DFT results

When strontium hydride fluoride (No. 62) is calculated with r2SCAN shifted to the HSE06 gap, the refractive index at 589 nm for light polarized along a is 1.65, the b-axis refractive index at 589 nm is 1.63 and the c-axis refractive index at 589 nm is 1.62.